Simulation summary

Compound & Symmetry & System & Functional & Result \\
\hline
F$_4$InLi & Pbcn, No. 60 & - & r2SCAN+rVV10 & magnetic moment per atom 0.0 μ_B/atom \\
HfPt5Si & P4/mmm & (111) surface & DFT-r2SCAN & surface energy γ 1.8 J/m^2 \\
3R-tantalum diselenide & - & - & r2SCAN+D4 & shear modulus 27 GPa; tensile modulus 67 GPa \\
BaO$_9$Ra$_3$Sr & P4/nmm, No. 129 & (0 0 1) face & HSE06, as a correction to r2SCAN & HSE06 electron affinity 1.18 eV \\